Task: estimate the r2SCAN with independent particles and HSE06's gap, at long wavelengths result for Li3Ca2PN4 (P21) (gap: HSE06, wavelength: 589, thickness: 500).
Answer: long-wavelength refractive index (IPA) 2.08 and long-wavelength birefringence in the independent-particle approximation 0.065

Q: What does r2SCAN+U give for Co1 La2 Li1 O6 (R$\bar{3}$, No. 148)?
A: The bulk modulus B$_0$ is 130 GPa.

Q: What does r2SCAN give for the (10-11) surface of La2Y3Ge3 (P63/mcm)?
A: The E$_{surf}$ is 1.06 J m-2.

Task: estimate the r2SCAN+rVV10 result for Cs1 F1 Sn15 Te15 (P1, No. 1).
Answer: average volume per atom 33.0 Å³ per atom

Task: estimate the BEEF-vdW, on RPBE's structures result for the (109) facet of Al1 Zn2 (I4/mmm, No. 139) (slab: large) (remark: relaxed again to a volume 9% larger than its try's).
Answer: adsorption energy ΔE_Cl calculated with the BEEF-vdW functional -1.32 eV, OH adsorption energy (BEEF-vdW) -0.92 eV and BEEF-vdW adsorption energy of Cl relative to that of OH -0.39 eV

Q: What does r2SCAN give for the (001) facet of Mg7 O48 Pt1 V16 (P$\bar{1}$, No. 2)?
A: The VBM depth below vacuum is 6.41 eV.

Q: What does r2SCAN+rVV10 give for Ba1 O12 Rb2 Si2 Te2 (R$\bar{3}$, No. 148)?
A: The shear modulus G is 52 GPa and the tensile modulus is 132 GPa.

Task: estimate the r2SCAN result for the (0001) surface of NaTbS2 (R-3m).
Answer: E$_{surf}$ 0.56 J m-2

Task: estimate the r2SCAN result for Cu1 Ga3 La2 (P$\bar{6}$m2, No. 187).
Answer: shear modulus G 34 GPa and tensile modulus 88 GPa

Task: estimate the r2SCAN+rVV10 result for LiSnP (P63mc).
Answer: average volume per atom 22.1 Å³ per atom

Task: estimate the r2SCAN result for CoNi2B (Pnma).
Answer: ΔH$_f$ -0.16 eV/atom

Q: What does r2SCAN+rVV10 give for the (11-1) surface of Na2CS3 (C2/c)?
A: The E$_{surf}$ is 0.26 J m-2.